1. (2×2) phase of fcc-site O on Pt(111) at 1/4 ML coverage, surface Pt atom (bonded to 9 Pt, and to O of the adsorbate; 1.2 Å below the adsorbate-free surface's top heavy atom) beside reacted acetic acid (split into C2H3O (on O and Pt) and OH (on Pt)), θ = 0.94 nm⁻²: PBEsol ΔSCF on r2SCAN+rVV10 geometries (remark: other products may be lower) Pt 4f7/2 binding energy (referenced to the Fermi level, calibrated to one measured line) 71.12 eV, Pt 4f7/2 binding energy shift relative to the substrate peak 0.06 eV